Task: estimate the GGA-PBEsol result for ZrO2 (Pca21) (+2.4% uniaxial strain along [001], other dimensions held).
Answer: mean nearest-neighbor separation 2.076 angstrom, min. O–1NN distance 2.043 angstrom and longest center-to-vertex distance in the O coordination polyhedron 2.275 angstrom

Q: What does GGA-PBEsol give for Fe6PtPd (P4/mmm) (sheared by +1.2% between the [100] and [001] axes)?
A: The mean nearest-neighbor separation is 2.581 angstrom, the min. Pt–1NN distance is 2.584 angstrom and the longest center-to-vertex distance in the Pt coordination polyhedron is 2.614 angstrom.